Simulation summary

1. YZr₂Ga₉ (P4/mmm): r²SCAN interband ε2 (0.5 eV) 125, interband ε2 (0.75 eV) 48, interband ε2 (1 eV) 28, interband ε2 (1.25 eV) 24, interband ε2 (1.5 eV) 22, interband ε2 (2 eV) 24
2. Ba2Pd5Pt5 (Pmmm): r²SCAN interband ε2 (3 eV) 10, interband ε2 (5 eV) 5.2
3. ScRuSb (Pnma): r²SCAN interband ε2 (3 eV) 14, interband ε2 (5 eV) 8.7
4. CaIrSn (P4/nmm): r²SCAN interband ε2 (0.5 eV) 13, interband ε2 (0.75 eV) 5.6, interband ε2 (1 eV) 13, interband ε2 (1.25 eV) 21, interband ε2 (1.5 eV) 21, interband ε2 (2 eV) 16
5. SrMg9Pd3 (C2/m): r²SCAN interband ε2 (0.5 eV) 137, interband ε2 (0.75 eV) 68, interband ε2 (1 eV) 37, interband ε2 (1.25 eV) 23, interband ε2 (1.5 eV) 14, interband ε2 (2 eV) 7.7
6. PdAl₃ (Pnma): r²SCAN interband ε2 (3 eV) 20, interband ε2 (5 eV) 5.2
7. La₂Pt₂Bi (P4/mbm): r²SCAN+rVV10 interband ε2 (3 eV) 15, interband ε2 (5 eV) 8.1
8. Ca3Pt7Si4 (C2/m): r²SCAN interband ε2 (3 eV) 13, interband ε2 (5 eV) 6.4
9. NiIrCuGa (Pmmm): r²SCAN interband ε2 (0.5 eV) 99, interband ε2 (0.75 eV) 47, interband ε2 (1 eV) 32, interband ε2 (1.25 eV) 23, interband ε2 (1.5 eV) 23, interband ε2 (2 eV) 18
10. CuAgIn4 (I4/mcm): r²SCAN interband ε2 (3 eV) 7.9, interband ε2 (5 eV) 2.5
11. Zr₅Ru₆Al (Immm): r²SCAN interband ε2 (0.5 eV) 23, interband ε2 (0.75 eV) 22, interband ε2 (1 eV) 20, interband ε2 (1.25 eV) 27, interband ε2 (1.5 eV) 30, interband ε2 (2 eV) 21
12. La₂AuN (Pnma): r²SCAN+rVV10 interband ε2 (0.5 eV) 64, interband ε2 (0.75 eV) 40, interband ε2 (1 eV) 22, interband ε2 (1.25 eV) 15, interband ε2 (1.5 eV) 6.9, interband ε2 (2 eV) 5.5